{"compound": "NiW2O6", "space_group": "P42/mnm", "method": "r2SCAN+U", "calculated band-gap energy [eV]": 1.53}
{"compound": "PtP2S6", "space_group": "C2/m", "method": "DD-RSH-CAM with spin-orbit coupling", "calculated band-gap energy [eV]": 2.36}
{"compound": "BeVS3", "space_group": "C2221", "method": "r2SCAN+rVV10", "calculated band-gap energy [eV]": 0.94}
{"compound": "In3As5F12", "space_group": "Cc", "method": "DFT-HSE06", "calculated band-gap energy [eV]": 2.51}
{"compound": "CuCoO2", "space_group": "I213", "method": "r2SCAN+U", "calculated band-gap energy [eV]": 0.91}
{"compound": "AgCuPdO2", "space_group": "P2", "method": "DFT-r2SCAN", "calculated band-gap energy [eV]": 0.00}
{"compound": "Al(H2PO4)3", "space_group": "R3c", "method": "r2SCAN+rVV10", "calculated band-gap energy [eV]": 6.28}
{"compound": "NiMo2O7", "space_group": "P21/c", "method": "r2SCAN+U+rVV10", "calculated band-gap energy [eV]": 2.40}
{"compound": "MgAl2Se4", "space_group": "P-3m1", "method": "DFT-HSE06", "calculated band-gap energy [eV]": 2.09}
{"compound": "K2MnTe2", "space_group": "Ibam", "method": "DFT-HSE06", "calculated band-gap energy [eV]": 3.30}
{"compound": "ZnMoN2", "space_group": "R3m", "method": "DFT-HSE06", "calculated band-gap energy [eV]": 0.81}
{"compound": "Zr2TiN4", "space_group": "Pnma", "method": "DFT-r2SCAN", "calculated band-gap energy [eV]": 0.26}